DFT (PBEsol) run on (101)-oriented alpha-cristobalite SiO2 with 4.9 Q3 Si-OH surface sites per nm², band of the O-H stretch of weakly hydrogen-bonded OH bonded to Si (the lower in wavenumber of 2 such; one mode per cell) at the reacting site before the step O-H* + RuCp2 → O-Ru(C5H5)* + CpH, in-plane cell area of 1.6 nm² (remark: not checked against measurements) finished: infrared intensity (per cell, field normal to the surface) = 15 km/mol